Simulation summary

| Compound | Symmetry | Method | Volume per atom [Å^3/atom] |
|---|---|---|---|
| ordered AlP₀.₂₅As₀.₂₅Sb₀.₅ | R3m | PET-OMAD-S (machine-learned potential) | 25.2 |